Simulation summary

rev-vdW-DF2 gives Zn(C2H5)(dmap) adsorbed on Cu(111) (dmap: 1-dimethylamino-2-propoxide) a Zn-N bond length within the adsorbate of 2.22 Å and a longest C-N bond length within the adsorbate of 1.48 Å.